[HSE06 hybrid DFT] tetragonal Cd2ZnS2Se (I-4m2, #119): computed band gap = 2.1 eV